DFT results

Task: estimate the r2SCAN result for Br at an interstitial site in Ru (P63/mmc) (Br at its preferred site, with 4 Ru in its coordination shell).
Answer: nearest Br–Ru separation 2.14 angstrom and distance between the Br atom and the closest Ru site of the perfect lattice 1.47 angstrom